monoclinic HfO$_2$ (P2$_1$/c, #14), $\mathrm{Os_{Hf}}$, charge +3, spin 1/2, about C1 symmetry, nucleus: O with 1 Os at 1.84 Å and 2 Hf at 2.31 Å, 1.84 Å from the atom with the most spin
functional: DFT-HSE06
¹⁷O isotropic hyperfine coupling constant: -8.66 MHz
¹⁷O anisotropic HFCC A$_{aniso}$ (A∥ = A$_{iso}$ + 2A_aniso): -19.1 MHz
¹⁷O C$_Q$: -5.94 MHz
EFG asymmetry parameter η: 0.49
∫(ρ↑ − ρ↓) dV over the atom's Voronoi cell: 0.107 electrons
s-projected spin magnetization within the atom's PAW sphere: 0.002 electrons

monoclinic ZrO$_2$ (P2$_1$/c, #14), $\mathrm{Pd_{Zr}}$, charge +2, spin 1, about C1 symmetry, nucleus: O with 3 Zr at 2.06 to 2.14 Å, 4.75 Å from the atom with the most spin
functional: PBEsol on HSE06 geometries
remark: a lower, rearranged state exists
¹⁷O isotropic hyperfine coupling constant: -3.00 MHz
¹⁷O anisotropic HFCC A$_{aniso}$ (A∥ = A$_{iso}$ + 2A_aniso): -7.29 MHz
∫(ρ↑ − ρ↓) dV over the atom's Voronoi cell: 0.096 electrons

corundum (Al$_2$O$_3$), $\mathrm{F_{O}}$-$\mathrm{Ca_{Al}}$, charge +1, spin 1/2, about C1 symmetry, nucleus: O with 4 Al at 1.87 to 2.17 Å and 1 O at 2.12 Å, with the most spin
functional: DD-PBE0 on HSE06 geometries
¹⁷O isotropic hyperfine coupling constant: -66.5 MHz
¹⁷O anisotropic HFCC A$_{aniso}$ (A∥ = A$_{iso}$ + 2A_aniso): -83.4 MHz
¹⁷O C$_Q$: -8.77 MHz
∫(ρ↑ − ρ↓) dV over the atom's Voronoi cell: 0.505 electrons